Relaxed structures from a DFT study of the reaction Si3H8* → SiH3SiH2* + SiH3* on Si-terminated tetragonal MoSi2(112) precovered with 2.4 (CH3)3CN per nm²

They can include metastable forms and reference structures, such as a clean host or a free molecule. Learned potentials proposed many of the starting structures, and made any amorphous part.

A slab (C16H36Mo32N4Si80), relaxed in rev-vdW-DF2 with the first 64 atoms held:
168
Lattice="12.8556 0 0 -0.0108 12.8556 0 0 0 27.5" pbc="T T F"
Si 0.033 0.033 6
Si 6.461 0.033 6
Si 3.244 3.247 6
Si 9.672 3.247 6
Si 0.028 6.461 6
Si 6.456 6.461 6
Si 3.239 9.675 6
Si 9.667 9.675 6
Si 4.03 0.817 6.673
Si 10.458 0.817 6.673
Si 0.814 4.031 6.673
Si 7.242 4.031 6.673
Si 4.025 7.245 6.673
Si 10.453 7.245 6.673
Si 0.808 10.459 6.673
Si 7.236 10.459 6.673
Mo 1.63 1.631 7.321
Mo 8.058 1.631 7.321
Mo 4.841 4.845 7.321
Mo 11.269 4.845 7.321
Mo 1.624 8.059 7.321
Mo 8.052 8.059 7.321
Mo 4.836 11.273 7.321
Mo 11.263 11.273 7.321
Si 5.657 2.445 7.968
Si 12.085 2.445 7.968
Si 2.44 5.659 7.968
Si 8.868 5.659 7.968
Si 5.652 8.873 7.968
Si 12.079 8.873 7.968
Si 2.435 12.087 7.968
Si 8.863 12.087 7.968
Si 0.015 0.015 8.641
Si 6.443 0.015 8.641
Si 3.226 3.229 8.641
Si 9.654 3.229 8.641
Si 0.01 6.443 8.641
Si 6.438 6.443 8.641
Si 3.221 9.657 8.641
Si 9.649 9.657 8.641
Mo 4.042 0.829 9.289
Mo 10.47 0.829 9.289
Mo 0.826 4.043 9.289
Mo 7.253 4.043 9.289
Mo 4.037 7.257 9.289
Mo 10.465 7.257 9.289
Mo 0.82 10.471 9.289
Mo 7.248 10.471 9.289
Si 1.642 1.643 9.937
Si 8.069 1.643 9.937
Si 4.853 4.857 9.937
Si 11.281 4.857 9.937
Si 1.636 8.071 9.937
Si 8.064 8.071 9.937
Si 4.847 11.285 9.937
Si 11.275 11.285 9.937
Si 5.639 2.427 10.609
Si 12.066 2.427 10.609
Si 2.422 5.641 10.609
Si 8.85 5.641 10.609
Si 5.633 8.855 10.609
Si 12.061 8.855 10.609
Si 2.417 12.069 10.609
Si 8.845 12.069 10.609
Mo 3.222 9.676 11.232
Mo 0.026 0.026 11.288
Mo 6.437 0.016 11.319
Mo 3.239 3.232 11.281
Mo 9.649 3.219 11.3
Mo 0.011 6.443 11.276
Mo 6.448 6.451 11.271
Mo 9.677 9.665 11.287
Si 7.23 4.02 11.836
Si 0.819 10.455 11.84
Si 7.209 10.483 11.832
Si 4.051 0.824 11.945
Si 10.453 0.816 11.887
Si 0.819 4.019 11.875
Si 4.024 7.238 11.868
Si 10.462 7.255 11.879
Si 8.013 1.62 12.644
Si 11.275 4.813 12.617
Si 4.797 11.239 12.583
Si 11.281 11.242 12.644
Si 1.594 1.633 12.704
Si 4.827 4.854 12.715
Si 1.627 8.073 12.67
Si 8.061 8.062 12.719
Mo 2.405 5.647 13.147
Mo 5.576 8.84 13.121
Mo 5.644 2.391 13.237
Mo 12.041 2.415 13.176
Mo 8.845 5.645 13.163
Mo 12.104 8.831 13.213
Mo 8.819 12.041 13.184
Mo 2.416 12.085 13.215
Si 3.016 3.298 13.834
Si 9.529 3.335 13.83
Si 3.235 9.705 13.794
Si 0.028 0.03 13.894
Si 0.052 6.447 13.879
Si 6.411 6.534 13.871
Si 9.615 9.711 13.867
Si 6.617 0.161 14.188
Si 7.333 10.157 14.227
Si 7.026 4.225 14.298
Si 0.842 10.441 14.322
Si 10.553 0.555 14.362
Si 0.718 4.067 14.407
Si 10.586 6.979 14.373
Si 3.779 7.387 14.4
Si 4.112 0.624 14.607
N 10.504 2.303 14.933
N 4.079 2.437 14.997
N 10.607 8.703 14.975
N 5.436 12.682 15.51
H 4.828 5.009 15.862
H 5.53 9.797 15.97
H 11.623 4.47 16.22
H 3.076 4.906 16.187
H 3.882 10.405 16.248
H 11.833 10.837 16.236
C 10.59 2.562 16.429
C 4.165 3 16.427
H 9.848 4.617 16.386
H 10.067 11.048 16.369
H 12.723 2.119 16.529
C 4.061 4.528 16.485
H 0.006 8.484 16.537
C 10.734 8.969 16.463
H 8.415 2.53 16.603
C 4.914 10.412 16.632
H 7.567 11.439 16.628
C 10.733 4.056 16.722
H 8.558 9.013 16.704
C 10.924 10.46 16.733
H 5.888 1.673 16.799
H 2.03 2.944 16.779
H 6.267 3.397 16.754
C 5.421 11.853 16.784
H 11.678 0.715 16.876
H 9.19 0.952 16.888
H 11.791 7.102 16.893
C 11.786 1.805 17.012
H 9.284 7.406 16.957
C 11.922 8.188 17.029
H 2.803 1.376 17.056
C 9.29 2.036 17.053
C 5.514 2.661 17.076
C 9.431 8.486 17.122
C 2.935 2.456 17.177
C 6.846 11.849 17.353
H 4.238 4.836 17.529
H 3.433 12.409 17.474
H 7.179 0.014 17.607
H 4.901 9.932 17.624
H 10.847 4.207 17.807
H 11.028 10.631 17.816
C 4.473 12.461 17.83
H 4.727 0.635 18.097
H 11.857 2.005 18.092
H 9.281 2.228 18.137
H 12.011 8.385 18.108
H 5.428 2.736 18.172
H 9.461 8.673 18.207
H 3.002 2.687 18.252
H 6.889 11.231 18.263
H 4.533 11.854 18.745
